DFT results

## Ba5Sb2OSe [P4/mmm]
MVS results
effective mass of electrons: 0.30 m0

## magnesium gallate [Pnma, orthorhombic], shear strain of +3.38% between the [100] and [010] directions
r2SCAN results
effective mass of electrons: 0.28 m0

## 6H-silicon carbide [P63mc, hexagonal], shear strain of +1.5% between the [1-100] and [11-20] directions
GFN1-xTB (tight binding) results
remark: doubtful
effective mass of electrons: 0.61 m0
observed: unstrained SiC (6H, P63mc): electron mass 0.61 m_e

## Hg2Mg3S4Se [R3m]
r2SCAN results
effective mass of electrons: 0.16 m0

## Li4ZnP2 [R-3m]
r2SCAN results
effective mass of electrons: 0.67 m0

## C6H2B2Cl2O4 [P-1, triclinic]
LDA results
effective mass of electrons: 1.75 m0

## gold(III) chloride [P21/c, monoclinic]
r²SCAN+D3(BJ) results
effective mass of electrons: 1.88 m0

## C8H6BrN3O2 [P-1, triclinic], +1.2% equibiaxial strain in (001)
r²SCAN+rVV10 results
remark: doubtful
effective mass of electrons: 4.91 m0

## Cu4ScInAl2S4Se4 [C2], +2% biaxial strain in the (100) plane
GLLB-SC results
effective mass of electrons: 0.20 m0

## rubidium lithium uranium oxide Rb2Li4UO6 [P-3m1, trigonal]
r²SCAN+D3(BJ)-ATM results
remark: doubtful
effective mass of electrons: 8.36 m0

## RbLi2BrCl2 [Immm], +0.8% uniaxial strain along [010]
N12-SX results
effective mass of electrons: 0.41 m0

## C2H6Mg [P21/c], on the lattice of C2H6Zn
LDA results
effective mass of electrons: 0.59 m0

## chalcopyrite magnesium silicon phosphide [I-42d, tetragonal], under uniaxial strain of -3% in the [110] direction
r2SCAN results
effective mass of electrons: 0.34 m0

## Pb3CdSSe3 [Imm2, orthorhombic], under uniaxial strain of +1% in the [100] direction
r2SCAN results
effective mass of electrons: 0.42 m0

## barium zinc oxide Ba2ZnO3 [Immm, orthorhombic]
HSE06 results
effective mass of electrons: 0.61 m0

## CdClI [C2/m, monoclinic]
vdW-DF2 results
effective mass of electrons: 0.27 m0

## tantalum vanadium oxide TaVO5 [Pmc21, orthorhombic], +4.5% biaxial strain in (001), no Poisson relaxation
PBEsol results
effective mass of electrons: 1.34 m0

## potassium thallium indium fluoride KTlInF7 [Imma, orthorhombic], Imm2 ordered phase, 0% dissimilar pairs
PBEsol results
effective mass of electrons: 0.48 m0

## ScIn5B2N8 [P3m1, trigonal]
PBEsol results
remark: doubtful: the gap is so narrow that the bands may be inverted
effective mass of electrons: 0.08 m0

## PbH3Br [Cmc21], at 2.5 GPa
rev-vdW-DF2 results
effective mass of electrons: 0.29 m0

## NaBrF [I4/mmm, tetragonal], at the lattice parameters of NaClF
r²SCAN-L results
effective mass of electrons: 0.78 m0

## rubidium sodium silver selenide RbNaAg2Se2 [C2/m, monoclinic]
r²SCAN+D3(BJ)-ATM results
effective mass of electrons: 0.65 m0

## AgSeO3 [P21/m], on the lattice of AgTeO3
EV93 results
effective mass of electrons: 2.86 m0

## cadmium mercury zinc sulfide Cd3Hg2Zn3S8 [P3m1, trigonal]
PBEsol results
effective mass of electrons: 0.09 m0

## magnesium metagermanate [P4mm, tetragonal], at the lattice parameters of MgTiO3
r²SCAN+D3(BJ) results
effective mass of electrons: 0.20 m0

## Ca2Ta2O7 [Fd-3m]
HSE06 results
effective mass of electrons: 0.69 m0

## dimorphite (tetraarsenic trisulfide), +1% equibiaxial strain in (001)
SCAN results
effective mass of electrons: 1.10 m0

## CaGe4O9 [C2], +0.5% biaxial strain in the (010) plane
r2SCAN results
effective mass of electrons: 0.36 m0

## SrLi2SiTe4 [I222, orthorhombic]
PBEsol results
effective mass of electrons: 0.31 m0

## NaLiGeTeO6 [R3]
r2SCAN results
effective mass of electrons: 0.50 m0

## skippenite (Bi2Se2Te) [R-3m, rhombohedral], under uniaxial strain of +3.6% in the [0001] direction
LDA results
effective mass of electrons: 0.13 m0

## Mg5ZnSe3Te3 [P3m1, trigonal], -1.5% equibiaxial strain in (11-20)
PBEsol results
effective mass of electrons: 0.17 m0